Computed values

WC gives tetragonal Ba4AuGa (space group P4/mmm) a formation energy from the elements of -0.4 eV atom⁻¹.